Computed values

- tetragonal LaRhIrGa2 (P4/nmm): r2SCAN meta-GGA energy of formation -0.86 eV/atom
- triclinic C10H10N4 (P-1): r2SCAN+rVV10 energy of formation -0.05 eV/atom
- Y3MgAu4 (R-3m): r2SCAN meta-GGA energy of formation -0.86 eV/atom
- cubic AuGaCr4S8 (F-43m): r2SCAN meta-GGA energy of formation -0.92 eV/atom
- monoclinic TlCuSbBr6 (C2): r2SCAN+rVV10 energy of formation -0.60 eV/atom
- monoclinic RbHfSe2F (P2_1/m): r2SCAN+rVV10 energy of formation -2.25 eV/atom
- Ti2Ta4In3C3 (C2/c): r2SCAN meta-GGA energy of formation -0.61 eV/atom
- tetragonal Sc4Mg3Hf (P4/mmm): r2SCAN meta-GGA energy of formation -0.01 eV/atom
- monoclinic K2AcUS4 (P2/m): r2SCAN+rVV10 energy of formation -1.97 eV/atom
- rhombohedral Rb2MnFe(CN)6 (R-3m): r2SCAN meta-GGA energy of formation -0.23 eV/atom
- monoclinic Cs4Ti3S14 (C2/c): r2SCAN+rVV10 energy of formation -1.22 eV/atom
- tetragonal Y5Si4 (P4_12_12): r2SCAN meta-GGA energy of formation -0.84 eV/atom
- rhombohedral CoCr(BO3)2 (R-3): r2SCAN+U energy of formation -2.22 eV/atom
- ScVO4 (C2/m): r2SCAN meta-GGA energy of formation -3.05 eV/atom
- GdYbSe3 (Cmcm): r2SCAN+rVV10 energy of formation -2.02 eV/atom
- tetragonal Sc5Mg4Cu (P4/mmm): r2SCAN meta-GGA energy of formation -0.07 eV/atom